First-principles data

BF2 on the (100) surface of rhodium / optB88-vdW//rev-vdW-DF2 (remark: the same calculation in rev-vdW-DF2 missed its lab check) / E_form (ref. HF(g), BH3(g), H2(g)) -3.72 eV